Calculated properties

Q: What does r2SCAN and r2SCAN+rVV10 give for rhombohedral CsGeCl3 (R3m) (remark: signs depend on the cell's orientation)?
A: The r51 is -18.9 pm/V, the r33 is -14.1 pm/V, the r22 is 10.9 pm/V and the r13 is -9.45 pm/V.

Task: estimate the r2SCAN and r2SCAN+rVV10 result for hexagonal WSe₂ (P6̄m2) (remark: signs depend on the cell's orientation).
Answer: r22 -0.23 pm/V

Task: estimate the r2SCAN and r2SCAN+rVV10 result for monoclinic AsOF (Cc) (remark: signs depend on the cell's orientation).
Answer: r31 -0.13 pm/V, r51 0.06 pm/V, r21 -0.04 pm/V and r13 0.03 pm/V

Q: What does r²SCAN give for monoclinic CsNa₂Be₆(BO₃)₅ (C2) (remark: signs depend on the cell's orientation)?
A: The r41 is 0.13 pm/V and the r12 is -0.07 pm/V.

Q: What does r²SCAN give for orthorhombic ordered In₁.₅Ga₀.₅O₃ (Cmc2₁) (remark: signs depend on the cell's orientation)?
A: The r13 is -2.47 pm/V, the r23 is -2.46 pm/V, the r33 is -1.12 pm/V, the r42 is -0.83 pm/V and the r51 is -0.54 pm/V.

Task: estimate the r2SCAN and r2SCAN+rVV10 result for hexagonal ZnTe (P6₃mc) (remark: signs depend on the cell's orientation).
Answer: r33 -4.12 pm/V, r13 1.97 pm/V and r51 1.94 pm/V

Task: estimate the r²SCAN result for ZnZrNb2O8 (P2) (remark: signs depend on the cell's orientation).
Answer: r43 -2.25 pm/V, r63 -2.22 pm/V, r22 1.37 pm/V, r61 -1.33 pm/V, r41 0.96 pm/V and r12 -0.37 pm/V

Q: What does r²SCAN give for Ba2Ti6O11N2 (Cm) (remark: signs depend on the cell's orientation)?
A: The r23 is 0.89 pm/V, the r21 is -0.75 pm/V, the r31 is -0.49 pm/V and the r42 is 0.17 pm/V.

Task: estimate the r²SCAN result for triclinic La₃Y₁₃O₂₄ (P1) (remark: signs depend on the cell's orientation).
Answer: r33 -0.10 pm/V, r41 0.08 pm/V, r23 -0.07 pm/V, r43 0.04 pm/V, r63 0.04 pm/V and r52 0.04 pm/V

Task: estimate the r²SCAN result for monoclinic Na₂MgGeO₄ (Pc) (remark: signs depend on the cell's orientation).
Answer: r11 -1.15 pm/V, r31 0.61 pm/V, r53 0.51 pm/V, r62 0.40 pm/V, r21 0.39 pm/V and r51 0.29 pm/V

Task: estimate the r2SCAN and r2SCAN+rVV10 result for triclinic MgGaAlTeSe₃ (P1) (remark: signs depend on the cell's orientation).
Answer: r22 -0.36 pm/V, r51 -0.35 pm/V, r21 -0.34 pm/V, r12 -0.20 pm/V, r61 -0.11 pm/V and r62 0.03 pm/V

Task: estimate the r2SCAN and r2SCAN+rVV10 result for rhombohedral InS (R3m) (remark: signs depend on the cell's orientation).
Answer: r22 -2.65 pm/V, r33 -0.74 pm/V, r51 0.27 pm/V and r13 0.13 pm/V

Q: What does r²SCAN give for Ca5Al6O14 (Cmc21) (remark: signs depend on the cell's orientation)?
A: The r51 is 0.64 pm/V, the r23 is -0.25 pm/V, the r42 is 0.22 pm/V, the r13 is 0.18 pm/V and the r33 is -0.06 pm/V.

Task: estimate the r2SCAN and r2SCAN+rVV10 result for triclinic SrAg₂SiSe₃S (P1) (remark: signs depend on the cell's orientation).
Answer: r31 0.93 pm/V, r62 0.86 pm/V, r13 -0.80 pm/V, r41 0.49 pm/V, r42 -0.43 pm/V and r12 -0.35 pm/V

Task: estimate the r2SCAN and r2SCAN+rVV10 result for trigonal BaMg₂BiSb (P3m1) (remark: signs depend on the cell's orientation).
Answer: r33 0.59 pm/V, r13 -0.40 pm/V, r22 0.17 pm/V and r51 0.15 pm/V

Task: estimate the r²SCAN result for orthorhombic Cu₂ZnSiS₄ (Pmn2₁) (remark: signs depend on the cell's orientation).
Answer: r33 -1.47 pm/V, r23 0.52 pm/V, r51 0.36 pm/V, r42 0.32 pm/V and r13 -0.13 pm/V

Task: estimate the r2SCAN and r2SCAN+rVV10 result for orthorhombic SnO (Pca2₁) (remark: signs depend on the cell's orientation).
Answer: r23 -1.50 pm/V, r33 -1.46 pm/V, r13 -0.80 pm/V, r42 -0.36 pm/V and r51 -0.28 pm/V

Task: estimate the r²SCAN result for monoclinic Na₂BaSi₂O₆ (P2₁) (remark: signs depend on the cell's orientation).
Answer: r32 0.53 pm/V, r12 -0.43 pm/V, r52 0.29 pm/V, r61 -0.28 pm/V, r43 0.20 pm/V and r22 0.20 pm/V

Task: estimate the r²SCAN result for monoclinic CuAlTeS (Cc) (remark: signs depend on the cell's orientation).
Answer: r13 0.65 pm/V, r11 0.46 pm/V, r21 0.39 pm/V and r33 -0.21 pm/V

Task: estimate the r²SCAN result for rhombohedral BiTa₃(PO₄)₆ (R3) (remark: signs depend on the cell's orientation).
Answer: r33 0.79 pm/V, r11 0.41 pm/V, r13 -0.37 pm/V, r41 0.18 pm/V, r51 0.12 pm/V and r22 -0.04 pm/V

Task: estimate the r2SCAN and r2SCAN+rVV10 result for monoclinic ordered SnSe₀.₇₅S₀.₂₅ (Pm) (remark: signs depend on the cell's orientation).
Answer: r33 3.93 pm/V, r11 -1.29 pm/V, r62 -0.90 pm/V, r13 0.83 pm/V, r21 -0.78 pm/V and r31 0.66 pm/V

Task: estimate the r²SCAN result for Ba2As6O11 (P1) (remark: signs depend on the cell's orientation).
Answer: r21 -0.34 pm/V, r53 -0.25 pm/V, r41 0.07 pm/V, r52 -0.03 pm/V, r31 0.01 pm/V and r51 0.01 pm/V

Q: What does r²SCAN give for trigonal SrAlGeH (P3m1) (remark: signs depend on the cell's orientation)?
A: The r33 is -7.37 pm/V, the r51 is -0.31 pm/V, the r13 is -0.13 pm/V and the r22 is 0.12 pm/V.

Q: What does r²SCAN give for monoclinic Na₂S₄O₆·2H₂O (C2) (remark: signs depend on the cell's orientation)?
A: The r43 is 2.45 pm/V, the r63 is -0.87 pm/V, the r41 is -0.79 pm/V, the r12 is -0.61 pm/V, the r32 is 0.55 pm/V and the r61 is 0.40 pm/V.